Calculated properties

[rev-vdW-DF2] the reaction CHCH2OH* + O* → CCH2OH* + OH* on Ru(0001): C-H bond length in the transition state (breaking bond) = 1.44 Å, hydrogen-oxygen distance in the activated complex (bond being formed) = 1.29 Å, transition-state imaginary-mode wavenumber with immobile slab atoms, sign dropped = 1515 cm-1, net Bader charge of the adsorbate at the transition state = -1.12 e, ZPE(TS) − ZPE(reactant state) = -0.13 eV
[rev-vdW-DF2] reaction CH3CH* + O* → CH2CH* + OH* on the Mo(111) surface: C-H bond length in the transition state (breaking bond) = 1.44 Å, hydrogen-oxygen distance in the activated complex (bond being formed) = 1.20 Å, transition-state imaginary-mode wavenumber with immobile slab atoms, sign dropped = 1442 cm-1, net Bader charge of the adsorbate at the transition state = -1.59 e, ZPE(TS) − ZPE(reactant state) = -0.13 eV
[rev-vdW-DF2] Ir(acac)3 + O → Ir(CH3C(O)CC(CH3)O)(acac)2 + OH (reactants and products adsorbed on Ir(111)), acac: acetylacetonate (remark: the barrier may be far too high, as the path may not begin at the reactant's lowest pose): C-H bond length in the transition state (breaking bond) = 1.41 Å, hydrogen-oxygen distance in the activated complex (bond being formed) = 1.22 Å, transition-state imaginary-mode wavenumber with immobile slab atoms, sign dropped = 1264 cm-1, net Bader charge of the adsorbate at the transition state = -0.74 e, ZPE(TS) − ZPE(reactant state) = -0.12 eV
[rev-vdW-DF2] the reaction RhCp(CO)2* → Rh(cyclo[CCHCHCHCH])(CO)2* + H* on Rh(111) precovered with 1.3 (Cp) per nm², 1.57 nm² cell (remark: the barrier may be too high, as the path starts above the reactants' lowest state): C-H bond length in the transition state (breaking bond) = 1.57 Å, transition-state imaginary-mode wavenumber with immobile slab atoms, sign dropped = 781 cm-1, net Bader charge of the adsorbate at the transition state = -0.68 e, ZPE(TS) − ZPE(reactant state) = -0.25 eV
[rev-vdW-DF2] the reaction CH3CC* + O* → CH2CC* + OH* on Ni(111): C-H bond length in the transition state (breaking bond) = 1.49 Å, hydrogen-oxygen distance in the activated complex (bond being formed) = 1.17 Å, transition-state imaginary-mode wavenumber with immobile slab atoms, sign dropped = 1283 cm-1, net Bader charge of the adsorbate at the transition state = -1.20 e, ZPE(TS) − ZPE(reactant state) = -0.16 eV